Calculated properties

Formula, Space group, Theory, Result
orthorhombic LiPd₂AgH₂, "Cmmm, #65", DFT-r2SCAN, imaginary part of the dielectric constant due to interband transitions at 0.5 eV 14; imaginary part of the dielectric constant due to interband transitions at 0.75 eV 4.0; imaginary part of the dielectric constant due to interband transitions at 1 eV 1.6; imaginary part of the dielectric constant due to interband transitions at 1.25 eV 1.5; imaginary part of the dielectric constant due to interband transitions at 1.5 eV 5.1; imaginary part of the dielectric constant due to interband transitions at 2 eV 12
tetragonal Pd₉Pt₂Bi, "P4/mmm, #123", DFT-r2SCAN, atomic volume 15.7 Å³ per atom
monoclinic ordered CuI₀.₅Cl₁.₅, "Pm, #6", r2SCAN+U+rVV10, heat of formation -0.59 eV per atom
trigonal Rb₃Li₂VF₈, "P3̄m1, #164", r2SCAN+U, hole eff. mass (ab plane) 20 m_e
rhombohedral Pd₄Al₃Ge, "R3, #146", DFT-r2SCAN, elastic shear modulus 69.9 GPa; Young's modulus 183 GPa; lateral contraction ratio ν 0.31; mass density 8.25 g/cm3; modulus of hydrostatic compression 161 GPa; elastic anisotropy (universal index) 0.05
tetragonal TiMn₂Pt₉, "P4/mmm, #123", DFT-r2SCAN, "resistivity × MFP, worst axis 13.0 ×10⁻¹⁶ Ω m²; current spin polarization 5 %"
rhombohedral MnCr₂GeTe₆, "R3, #146", r2SCAN+rVV10, mean atoms-in-molecules (AIM) basin volume for Mn 12.8 Å3; mean atoms-in-molecules (AIM) basin volume for Cr 12.7 Å3; mean atoms-in-molecules (AIM) basin volume for Ge 18.4 Å3; mean atoms-in-molecules (AIM) basin volume for Te 34.3 Å3
orthorhombic BaMgSnAs₂, "Cmc2₁, #36", r2SCAN+rVV10, elastic constant C11 77.9 GPa; elastic constant C12 23.8 GPa; elastic constant C13 17.9 GPa; elastic constant C22 47.5 GPa; elastic constant C23 34.0 GPa; elastic constant C33 74.8 GPa